formula; symmetry; system; method; remark; result; observed
BaSrZn2SiSn; P3m1; (11-20) surface, 4.4 Å film; GGA-PBEsol; -; ionization potential 3.1 eV; -
Ba2PbF6 (barium lead fluoride); #71; (0 0 1) surface, film thickness 12.8 Å; SOGGA; -; ionization potential 5.2 eV; -
LaYAuZn intermetallic; #99; -; PET-MAD-S 1.6 (machine-learned potential); -; formation energy -0.6 eV per atom; -
Ru2CoNi2Al5; P4mm; (110) surface, 6.2 Å film; r2SCAN+rVV10; -; density of states within about 0.2 eV of the Fermi level 0.492 states/eV per atom; -
TaAl intermetallic; #194; (11-20) surface, film thickness 8.7 Å; HSE; doubtful; density of states within about 0.2 eV of the Fermi level 0.447 states/eV per atom; -
monoclinic gallium(III) sulfide; #9; rhodium incorporated on the gallium sublattice (site 2 of 2), 1/12 substitution; r2SCAN+D3(BJ)-ATM; -; "computed widest gap near the Fermi level 1.011 eV; computed gap between filled and empty levels 0.276 eV"; undoped Ga2S3 (Cc): band gap = 2.8 eV
In4GeS3; #59; (1 0 0) surface, film thickness 11.1 Å; r2SCAN+SOC; doubtful: it includes the strain energy of another functional's geometry; surface energy 0.3 J/m²; -
Y8CoIn3 intermetallic; #186; neutral vacant yttrium site (site 2 of 4), 24-atom simulation cell; r²SCAN; -; largest shift of a host atom 0.197 Å; -
La2AgP2O; #12; cadmium incorporated on the silver sublattice, 1/6 substitution; PET-OMAD-S (machine-learned potential); -; substitution energy 0.4 eV; -
lithium hexafluoroantimonate (LiSbF6); #148; (10-10) surface, film thickness 4.5 Å; HISS+SOC; -; computed band gap 2.7 eV; -
HfAuN; Pmmn; (010) surface, 10.1 Å film; GGA-PBEsol; -; surface energy 1.6 J/m²; -
AuAg5Zn6 intermetallic; #65; -; HSE; -; density of states within about 0.4 eV of the Fermi level 0.216 states/eV per atom; -
Ti2MoGe6 (titanium molybdenum germanide); #21; niobium incorporated on the titanium sublattice, 1/8 substitution; r²SCAN; -; density of states within about 0.4 eV of the Fermi level 0.343 states/eV per atom; -
Mg3CdZn2S6 (magnesium cadmium zinc sulfide); #160; neutral vacant zinc site (site 1 of 2), 48-atom simulation cell; DFT-LDA; doubtful: the moment doesn't fit the electron count, so bands are partly filled on this k-mesh; "net spin moment of the cell 1.893 μB; largest spin moment on one atom 0.512 μB"; -
Y4ScSiTe5; C2/m; -; BEEF-vdW; doubtful: it includes the strain energy of another functional's geometry; formation energy -1.2 eV per atom; -
potassium azide (KN3); #166; (11-20) surface, film thickness 10.3 Å; r²SCAN; -; ionization potential 4.9 eV; -
Cu8In3Sn intermetallic; #156; neutral indium on the copper site (site 1 of 4), supercell size: 36 atoms, reference: pure elements; PET-OMat-S (machine-learned potential); -; formation energy 0.7 eV; -
La2MnAu3Ge4 (lanthanum manganese gold germanide); #115; neutral germanium on the gold site (4-fold site), supercell size: 30 atoms, reference: pure elements; GGA-PBEsol; -; formation energy 1.1 eV; -
Ca4MgAg intermetallic; #123; neutral magnesium on the calcium site (4-fold site), 24-atom simulation cell; DFT-LDA; -; density of states within about 0.4 eV of the Fermi level 0.882 states/eV per atom; -
LaIrSn3 intermetallic; #107; (1 0 0) surface, film thickness 11.9 Å; r2SCAN+SOC; -; surface energy 0.8 J/m²; -
Ba3SiI2; Fddd; (010) surface, 3.5 Å film; r²SCAN; -; ionization potential 2.5 eV; -
Li3SbS4; I-42m; P substituting for Sb, 1 in 8; HSE; -; "computed widest gap near the Fermi level 3.401 eV; computed gap between filled and empty levels 3.401 eV"; -
MnFe2Co9 intermetallic; #123; nickel incorporated on the iron sublattice, Ni doping level: 12.5%; r2SCAN+rVV10; -; "density of states within about 0.4 eV of the Fermi level 0.717 states/eV per atom; spin polarisation near the Fermi level -63.27 %; net spin moment of the cell 99.67 μB; largest spin moment on one atom 3.621 μB"; -
YPd2Al intermetallic; #194; neutral yttrium on the aluminum site, supercell size: 32 atoms, reference: pure elements; GGA-PBEsol; -; formation energy 0.9 eV; -